RuAl(110) on paratellurite-structured TeO₂(101) | r2SCAN+rVV10 with HSE06 band edges | n-type Schottky barrier 1.67 eV
orthorhombic Nb₃B₄(001)/cubic BaF₂(110) stack | r2SCAN+rVV10 with HSE06 band edges (remark: this method failed a lab check: a barrier's change between two metals on one substrate) | n-type Schottky barrier 1.96 eV | p-type Schottky barrier 6.88 eV
hexagonal WC(101̄0)/half-Heusler HoNiSb(100) stack | r2SCAN+rVV10 with HSE06 band edges (remark: this method failed a lab check: a barrier's change between two metals on one substrate; 4f levels left out) | n-type Schottky barrier 0.39 eV | p-type Schottky barrier 0.02 eV
Y₃Si₅/Si(110) Schottky contact, with segregated Sc | r2SCAN with HSE06 band edges (remark: this method failed its lab check) | n-type Schottky barrier 0.37 eV | p-type Schottky barrier 0.75 eV
fcc Ag(110)/zinc-blende BeTe(110) stack | r2SCAN+rVV10 with HSE06 band edges (remark: this method failed a lab check: a barrier's change between two metals on one substrate) | n-type Schottky barrier 1.44 eV | p-type Schottky barrier 0.94 eV
cubic VN(100)/rocksaline MgMoN₂(101̄2) stack | r2SCAN+rVV10 with HSE06 band edges (remark: this method failed a lab check: a barrier's change between two metals on one substrate) | n-type Schottky barrier 1.05 eV | p-type Schottky barrier 0.23 eV
ScB2 on SiGe(001) | r2SCAN with HSE06 band edges (remark: this method failed its lab check) | n-type Schottky barrier 0.37 eV | p-type Schottky barrier 0.66 eV
Lu/AlN(0001) Schottky contact | r2SCAN with HSE06 band edges (remark: this method failed its lab check) | n-type Schottky barrier 2.62 eV | p-type Schottky barrier 2.99 eV
Pmn21 TaIrTe4(001) on Fm-3m KF(100) | r2SCAN+rVV10 with HSE06 band edges (remark: this method failed a lab check: a barrier's change between two metals on one substrate) | n-type Schottky barrier 5.03 eV | p-type Schottky barrier 3.37 eV
RhPb2 on β-Ga2O3(100) | r2SCAN with HSE06 band edges (remark: this method failed its lab check) | n-type Schottky barrier 0.34 eV | p-type Schottky barrier 3.84 eV
Ni₃B/c-BN(110) Schottky contact | r2SCAN with HSE06 band edges (remark: this method failed its lab check) | n-type Schottky barrier 2.78 eV | p-type Schottky barrier 3.01 eV
WB₂/O-terminated diamond(111) Schottky contact | r2SCAN with HSE06 band edges (remark: this method failed its lab check) | n-type Schottky barrier 3.96 eV | p-type Schottky barrier 1.34 eV
Im-3m Ta(110) on P3121 Te(10-10) | r2SCAN+rVV10 with HSE06 band edges (remark: this method failed a lab check: a barrier's change between two metals on one substrate) | n-type Schottky barrier 0.42 eV | p-type Schottky barrier -0.01 eV
TiSi₂(021) (Cmcm)/cubic Y₂O₃(110) stack | r2SCAN+rVV10 with HSE06 band edges (remark: this method failed a lab check: a barrier's change between two metals on one substrate) | n-type Schottky barrier 1.48 eV | p-type Schottky barrier 4.20 eV
Sb(0001) on B-type pentoxide-structured Ta₂O₅(111) | r2SCAN+rVV10 with HSE06 band edges | n-type Schottky barrier 1.47 eV
RuAl(110) on BaF2(111) (fluorite structure) | r2SCAN+rVV10 with HSE06 band edges | n-type Schottky barrier 2.75 eV
Ga₀.₆Ta₀.₄O₁.₆₃N₀.₁₈ on 4H-SiC | r2SCAN with hybrid band edges (remark: a learned potential made the glass; this method failed a lab check: barrier for electrons) | ΔEc (Ga₀.₆Ta₀.₄O₁.₆₃N₀.₁₈ relative to 4H-SiC) 0.23 eV
tetragonal BaNb₄O₆(001)/orthorhombic In₄Se₃(010) stack | r2SCAN+rVV10 with HSE06 band edges (remark: this method failed a lab check: a barrier's change between two metals on one substrate) | n-type Schottky barrier 0.12 eV | p-type Schottky barrier 0.50 eV
LaPb₃/H-terminated diamond(110) Schottky contact | r2SCAN with HSE06 band edges (remark: this method failed its lab check) | n-type Schottky barrier 4.92 eV | p-type Schottky barrier 0.38 eV
Y₂Zr₂O₇ on Si₃Ge | r2SCAN with hybrid band edges (remark: a learned potential made the glass; this method failed its lab check) | ΔEc (Y₂Zr₂O₇ relative to Si₃Ge) 1.617 eV | ΔEv (hole barrier) 3.195 eV
β-Ta₂N(0001)/monoclinic La₂Si₂O₇(001) stack | r2SCAN+rVV10 with HSE06 band edges (remark: this method failed a lab check: a barrier's change between two metals on one substrate) | n-type Schottky barrier 2.52 eV | p-type Schottky barrier 4.42 eV
TiSi₂/CdS(101̄0) Schottky contact | r2SCAN with HSE06 band edges (remark: this method failed a lab check: a barrier's change between two contacts on one III–V crystal; this method failed a lab check: a barrier's change between two nitrides or other such compounds on Si or Ge) | n-type Schottky barrier 0.16 eV | p-type Schottky barrier 2.00 eV
orthorhombic SrSn(010)/orthorhombic Si₂CN₄(100) stack | r2SCAN+rVV10 with HSE06 band edges (remark: this method failed a lab check: a barrier's change between two metals on one substrate) | n-type Schottky barrier 0.83 eV | p-type Schottky barrier 4.94 eV
P substituting for Si at the TiSi(111)/Si(001) interface, 1.12×10¹⁴ per cm² | HSE06 (remark: an idealized interface; the same calculation in r2SCAN failed its lab check) | barrier height for electrons (ΦB,n) 0.50 eV | hole barrier height 0.65 eV